DFT results

Calculations on GeInSbSe [P3m1, #156] with r2SCAN+D3(BJ) yield a density of 5.440 g/cm³, a mean distance to the nearest neighbour of 2.632 Å, a lattice constant a of 4.076 Å and a mean distance from the In site to its 4 nearest neighbours of 2.642 Å. Calculations on ordered Hg<sub>0.25</sub>Zn<sub>0.75</sub>Se<sub>0.5</sub>Te<sub>0.5</sub> [P3m1, #156] with DFT-r2SCAN yield a lowest optical phonon at the zone centre (negative if imaginary) of 19.10 cm⁻¹. Calculations on SnLi<sub>2</sub>MgSe<sub>4</sub> [I-4, #82] with DFT-PBEsol yield a bulk modulus of 32 GPa. Calculations on TiAgCuFr<sub>2</sub>S<sub>4</sub> [C222, #21] (-1% axial strain in the [010] direction) with SCAN+rVV10 yield a calculated smallest direct gap of 2.251 eV.